IrO2 (P42/mnm), neutral Ir vacancy, 24-atom cell; GGA-PBEsol; density of states within about 0.4 eV of the Fermi level 0.546 states/eV per atom
Al6Ni2Co3Rh (Fmmm, #69), Ag_Ni, 1 in every 4 substituted; v2-sregTM; density of states within about 0.4 eV of the Fermi level 0.370 states/eV per atom; spin polarisation near the Fermi level 7.59 %; net spin moment of the cell 5.76 μB; largest spin moment on one atom 1.013 μB
hafnium germanate (Cmmm, #65), (010) facet, t_film = 13.3 Å; HSE06@PBE; theoretical band gap 3.22 eV
Sn2Cu, (001) film, approx. thickness 12 Å, Sb instead of the outermost Sn; DFT-LDA (remark: doubtful); work function 4.62 eV
A15 trimolybdenum silicide; MS1; density of states within about 0.4 eV of the Fermi level 0.468 states/eV per atom
Pt3CaB (P-6m2, #187), neutral O_i, 30 atoms per supercell, pure elements as reference; GGA-PBEsol; defect formation energy -0.41 eV
TiHfS4 (P2_1, #4), (100) facet, t_film = 5.8 Å; DFT-LDA (remark: doubtful: it includes the strain energy of another functional's geometry); surface energy 0.35 J/m2
Pb4CdS3Se2 (R3m), (11-20) surface, 6.2 Å film; HISS (remark: doubtful: the cell's symmetry or starting geometry may have kept it from a lower structure); theoretical smallest direct gap 1.523 eV
Al6GaP6As (R3m, #160), neutral V_P (site 2 of 6), 42-atom supercell; r2SCAN meta-GGA (remark: doubtful: the moment doesn't fit the electron count, so bands are partly filled on this k-mesh); net spin moment of the cell 0.875 μB; largest spin moment on one atom 0.096 μB
Ba4PbSeI2 (P2/m), Cl substituting for I (site 1 of 2), 1 in 8; r2SCAN meta-GGA; lattice constant a 8.538 Å; lattice constant b 4.979 Å; lattice constant c 8.755 Å; mean distance from the doped site to its 6 nearest neighbours 3.617 Å; change in volume per atom -1.214 %
SnPt2Sr2 (P-1, #2), Ca_Sr, 1 in every 12 substituted; vdW-DF-C09; density of states within about 0.4 eV of the Fermi level 0.481 states/eV per atom
Y2SiSe (R-3m, #166); HSE06 hybrid DFT; theoretical band gap 0.00 eV
GaZn2CaSi, (100) film, around 8 Å in thickness, indices relative to the ordered structure's axes, outermost Ca exchanged for Sr; HSE06 hybrid DFT; work function 3.71 eV
GaIr2LaGe (P4/nmm, #129), (100) facet, t_film = 12.6 Å; rev-vdW-DF2; density of states within about 0.2 eV of the Fermi level 0.555 states/eV per atom
Nb2TaN3 (P-3m1, #164); SG4; density of states within about 0.4 eV of the Fermi level 0.204 states/eV per atom
Mo4Ti (R-3m, #166); optB86b-vdW; theoretical band gap 0.00 eV